DFT results

Task: estimate the harmonic transition-state theory on r2SCAN+rVV10//rev-vdW-DF2 result for the reaction Ti(NH3)Cl* → Ti(NH2)Cl* + H* on N/Ti-terminated TiN(100) (remark: the same calculation in rev-vdW-DF2 missed its lab check on barriers).
Answer: log10 of the forward rate constant in s⁻¹ (200 °C) 8.1, log10 of the forward rate constant in s⁻¹ (300 °C) 8.7, log10 of the forward rate constant in s⁻¹ (400 °C) 9.2 and log10 of the backward rate constant in s⁻¹ (300 °C, per site at unit coverages) -0.7

Task: estimate the harmonic transition-state theory on RPBE//rev-vdW-DF2 result for AlHCl₂* → AlCl₂* + H* on Ru(0001).
Answer: log10 of the forward rate constant in s⁻¹ (200 °C) 12.9, log10 of the forward rate constant in s⁻¹ (300 °C) 13.0, log10 of the forward rate constant in s⁻¹ (400 °C) 13.1, log10 of the backward rate constant in s⁻¹ (300 °C, per site at unit coverages) 13.1 and log10 of the reaction probability per collision from the gas (300 °C) 0.0

Q: What does harmonic transition-state theory on optB88-vdW//rev-vdW-DF2 give for the reaction CH3C(CH2)NC(CH3)NC(CH2)CH2* + O* → CH3C(CH)NC(CH3)NC(CH2)CH2* + OH* on Cu(111) (remark: the same calculation in rev-vdW-DF2 missed its lab check on barriers)?
A: The log10 of the forward rate constant in s⁻¹ (200 °C, per site at unit coverages) is 5.4, the log10 of the forward rate constant in s⁻¹ (300 °C, per site at unit coverages) is 6.7, the log10 of the forward rate constant in s⁻¹ (400 °C, per site at unit coverages) is 7.6 and the log10 of the backward rate constant in s⁻¹ (300 °C, per site at unit coverages) is 5.9.

Task: estimate the harmonic transition-state theory on r2SCAN+rVV10//rev-vdW-DF2 result for the conversion of adsorbed IrCl(CO)<sub>3</sub> and adsorbed AlH<sub>2</sub> into adsorbed Ir(CO)<sub>3</sub> and adsorbed AlH<sub>2</sub>Cl on Al/Ir-terminated IrAl(110) (remark: the same calculation in rev-vdW-DF2 missed its lab check on barriers; a bond is so stretched that an adsorbate may be little more than its pieces; the barrier may be far too high, as the path may not begin at the reactant's lowest pose; only an estimate, as no saddle converged).
Answer: log10 of the forward rate constant in s⁻¹ (200 °C, per site at unit coverages) 0.7, log10 of the forward rate constant in s⁻¹ (300 °C, per site at unit coverages) 2.8, log10 of the forward rate constant in s⁻¹ (400 °C, per site at unit coverages) 4.3 and log10 of the backward rate constant in s⁻¹ (300 °C, per site at unit coverages) -11.4

Task: estimate the harmonic transition-state theory on optB88-vdW//rev-vdW-DF2 result for the reaction CH2CH* → CH2* + CH* on Si-terminated Mo5Si3(110) (remark: the same calculation in rev-vdW-DF2 missed its lab check on barriers).
Answer: log10 of the forward rate constant in s⁻¹ (200 °C) 2.7, log10 of the forward rate constant in s⁻¹ (300 °C) 4.5, log10 of the forward rate constant in s⁻¹ (400 °C) 5.8 and log10 of the backward rate constant in s⁻¹ (300 °C, per site at unit coverages) 3.6

Q: What does harmonic transition-state theory on rev-vdW-DF2 give for Co(CO)<sub>2</sub>(NO)(ads) → Co(CO)<sub>2</sub>(ads) + NO(ads) on mixed-terminated (Co/Si) CoSi<sub>2</sub>(110) (remark: this method missed its lab check on barriers)?
A: The log10 of the forward rate constant in s⁻¹ (200 °C) is 7.7, the log10 of the forward rate constant in s⁻¹ (300 °C) is 8.6, the log10 of the forward rate constant in s⁻¹ (400 °C) is 9.3 and the log10 of the backward rate constant in s⁻¹ (300 °C, per site at unit coverages) is 7.1.

Q: What does harmonic transition-state theory on r2SCAN+rVV10//rev-vdW-DF2 give for Mo(HF)(NH)F<sub>3</sub>* → Mo(NH)F<sub>3</sub>* + HF* on the Mo/N-terminated β-Mo<sub>2</sub>N(001) surface (remark: the same calculation in rev-vdW-DF2 missed its lab check on barriers)?
A: The log10 of the forward rate constant in s⁻¹ (200 °C) is 10.8, the log10 of the forward rate constant in s⁻¹ (300 °C) is 11.1, the log10 of the forward rate constant in s⁻¹ (400 °C) is 11.3 and the log10 of the backward rate constant in s⁻¹ (300 °C, per site at unit coverages) is 10.1.

Q: What does harmonic transition-state theory on rev-vdW-DF2 give for the reaction Co(Cp)* → Co(cyclo[CCHCHCHCH])* + H* on Al/Co-terminated CoAl(110) (remark: this method missed its lab check on barriers)?
A: The log10 of the forward rate constant in s⁻¹ (200 °C) is 2.7, the log10 of the forward rate constant in s⁻¹ (300 °C) is 4.3, the log10 of the forward rate constant in s⁻¹ (400 °C) is 5.5 and the log10 of the backward rate constant in s⁻¹ (300 °C, per site at unit coverages) is 6.8.